{"formula": "a single W adatom on Cu(100) with Ni in a quarter of its top layer", "xc": "transition-state theory on PBEsol with r2SCAN+rVV10's prefactor", "remark": "not checked against measurements; probably depends on the cell's size; functionals disagree on its spin; the added element's arrangement is assumed; the prefactor is assumed, and may be tenfold off", "kex per path, adatom ↔ surface atom (T = 25 °C) [s⁻¹]": 85000, "kex per path, adatom ↔ surface atom (T = 100 °C) [s⁻¹]": 2.9e+06, "kex per path, adatom ↔ surface atom (T = 250 °C) [s⁻¹]": 1.7e+08, "kex per path, adatom ↔ surface atom (T = 400 °C) [s⁻¹]": 1.6e+09}